Crystal  Space group  Method  Remark  Energy of mixing ΔE_mix (reference states: Sc4InAl3N8 and Sc4InGa3N8, both in space group P2/m) [meV atom⁻¹]
ordered Sc0.5In0.125Al0.125Ga0.25N  #10  r2SCAN  doubtful: the cell and its end members may not have kept one structure  2.126